Calculated properties

BaNpMoO<sub>6</sub> (P312) by r2SCAN shifted to the HSE06 gap -> real part of the refractive index at 589 nm with the electric field perpendicular to c 2.66, real part of the refractive index for E ∥ c at 589 nm 2.03